According to r²SCAN, Te substituting for P in Cu3PSe4 [Pmn21] (1 in 4) has a substitution energy of 1.3 eV.
At the GGA-PBEsol level, HfTiNi2 [P21/m] shows a D(E) averaged from about 0.2 eV below to about 0.2 eV above E<sub>F</sub> of 0.780 states/eV per atom.
According to GGA-PBEsol, RhNiCu<sub>2</sub> [R-3m] has a K<sub>0</sub> of 211 GPa.
According to optB88-vdW, a (100) film of BaPd2Sb2 (about 7 Å thick, with Ni for the outermost Pd) has a work function Φ of 3.7 eV.
At the rVV10 level, Tl2HfSe3 [P21/m] shows a calculated E<sub>g</sub> (direct) of 0.621 eV.
At the GGA-PBEsol level, a neutral Pd monovacancy in Y<sub>5</sub>Rh<sub>2</sub>Pd [Fmmm] (pure-element reservoirs, 32-atom supercell) (remark: doubtful: it relaxed to a cell whose proportions differ from the given one's by over 8%) shows an E<sub>f</sub> of 2.5 eV.
According to GGA-PBEsol, CrCo4Ga3 [P4/mmm] has a formation energy of -0.2 eV per atom.
According to r²SCAN, a (11-20) film of LiSn3BiTe5 (about 9 Å thick (on the ordered crystal's own axes), with Ge for the outermost Sn) has an E<sub>vac</sub> − E<sub>CBM</sub> of 4.1 eV.